DFT results

r²SCAN+rVV10 run on 2-atom Zn nanocluster on Ru(0001) with O occupying 25% of the hcp hollows in a (2×2) superstructure, lowest-energy 2D structure, lying flat (remark: the slab's magnetism may be an artefact) finished: shortest Zn-Zn distance within the cluster = 2.53 Å, shortest distance to a surface Ru atom = 2.55 Å, net Bader charge on the cluster = 0.62 e, net Hirshfeld spin moment on the cluster = 0.0 μB, adhesion energy against the free cluster frozen in this shape (positive if bound) = 3.34 eV
r²SCAN+rVV10 run on 4-atom Zn cluster on clean Si(100), p(2×2) asymmetric-dimer reconstruction, lowest-energy 2D structure, lying flat finished: shortest Zn-Zn distance within the cluster = 2.44 Å, shortest distance to a surface Si atom = 2.42 Å, net Bader charge on the cluster = 0.78 e, net Hirshfeld spin moment on the cluster = 0.0 μB, adhesion energy against the free cluster frozen in this shape (positive if bound) = 6.26 eV